HSE06 hybrid DFT predicts that zirconium on the aluminum site paired with the nitrogen self-interstitial in aluminum nitride (most stable configuration of each charge state) (remark: not checked against measurements) has a transition level above valence band (0/-2) of 4.36 eV, a pressure coefficient of the transition level's height above the valence band (0/-2) of 1 meV/GPa and a pressure coefficient of the transition level's depth below the conduction band (0/-2) of 43 meV/GPa.

HSE06+D3(BJ)//r²SCAN+rVV10 predicts that titanium cluster (n = 4) on a monolayer MoTe2 support (lowest-energy geometry found, no chemical reaction with the support) (remark: the same calculation in r2SCAN+rVV10 missed its lab check; rests on an intact structure that is metastable against reacting with the surface; the program warned about an electronic state) has a binding energy per atom against isolated adatoms (positive if bound) of 0.80 eV, a binding energy per atom against free atoms (positive if bound) of 2.78 eV and an energy to split into adsorbed clusters of 2 and 2 atoms of 1.50 eV.

DD-PBE0 predicts that interstitial H in amorphous In-Sn-Zn oxide (In:Sn:Zn = 4:1:1) (Fermi level at the conduction band minimum, against ½H2) (remark: a learned potential made the glass; not checked against measurements; some of its traps are shallow in r2SCAN, and may ionise in a larger cell) has a standard deviation over sites of the formation energy (charge -1) of 0.53 eV.

r²SCAN molecular dynamics gives the recoil ejection of Ti from the surface of clean rutile TiO2(110) surface (one trajectory with 27.24 eV imparted along the outward normal to Ti lying 1.44 Å below the uppermost atom and held to the surface by 5 Ti-O bonds, 1.15 nm² surface cell at 0 K) a kinetic energy of the Ti along the normal (at 5.21 fs) of 25.53 eV, a kinetic energy of the Ti along the normal (at 10.64 fs) of 22.76 eV, a kinetic energy of the Ti along the normal (at 15.49 fs) of 19.06 eV, a kinetic energy of the Ti along the normal (at 22.06 fs) of 14.06 eV, a kinetic energy of the Ti along the normal (at 28.35 fs) of 11.08 eV and a kinetic energy of the Ti along the normal (at 36.95 fs) of 8.14 eV.

rev-vdW-DF2 gives subsurface boron occupying an interstitial position in Si-terminated NiSi2(111) (2.0 B/nm², most stable site at a depth of 2.58–5.16 Å) a vibrational frequency of B in the fixed host (lowest of three modes) of 323 cm⁻¹, a vibrational frequency of B in the fixed host (middle of three modes) of 415 cm⁻¹ and a vibrational frequency of B in the fixed host (highest of three modes) of 770 cm⁻¹.

LAK with a full core hole on r²SCAN geometries gives an O atom (neighbours Zn at 1.98 Å (which has 4 O), In at 2.06 Å (5 O), In at 2.10 Å (5 O); 2.53 Å from the defect) at an O vacancy (charge 0; the missing O was bonded to 2 In and 2 Zn; nearest metals In at 2.0 Å, Zn at 2.0 Å, Zn at 2.1 Å, In at 2.4 Å and Zn at 3.4 Å) in amorphous In-Zn oxide (In:Zn = 1:2) (1 eV broadening, energy scale calibrated to ZnO's measured peak) (remark: such values missed their lab check; a learned potential made the glass; it may ionize in a larger cell) an onset of the O K-edge absorption (where the cross-section reaches 0.25 Mb) of 530.84 eV, a centroid of the O K-edge absorption (over 528 to 548 eV) of 538.12 eV, a peak energy of the O K-edge absorption (1st of 3 peaks) of 532.7 eV, a peak energy of the O K-edge absorption (2nd of 3 peaks) of 537.1 eV and a peak energy of the O K-edge absorption (3rd of 3 peaks) of 542.4 eV.

G0W0@ωB97X-D3(BJ)//ωB97X-D3(BJ) gives gaseous Mo(allyl) (name: (allyl)molybdenum) (remark: not checked against measurements) a binding energy of occupied level 13 (counted from the highest, with levels of like energy grouped) of 17.8 eV, a binding energy of occupied level 14 (counted from the highest, with levels of like energy grouped) of 20.8 eV and a binding energy of occupied level 15 (counted from the highest, with levels of like energy grouped) of 23.8 eV.

HISS predicts that fluorine substituting for oxygen in amorphous indium gallium zinc oxide (In:Ga:Zn = 2:3:1) (O site, d(O–Ga) = 1.86, 1.87 Å and d(O–In) = 2.30 Å in the pristine structure, E_F = E_CBM, chemical potentials from ½F2 and ½O2) (remark: a learned potential made the glass; not checked against measurements; one site in one model; includes a lasting rearrangement of the glass) has a formation energy (charge +1) of -0.38 eV.